Experimentally, PbClF (P4/nmm) has a refractive index of 2.15 (single crystal, at 420 nm). r²SCAN, of the electrons alone gives lead chlorofluoride (space group P31m) a Δn of 0.103 and an index of refraction (n) of 2.105.